| crystal | space group | method | frequency of the lowest Γ-point optical mode (negative values denote imaginary frequencies) [1/cm] |
|---|---|---|---|
| InGeS | R-3m, No. 166 | DFT (LDA) | 43.89 |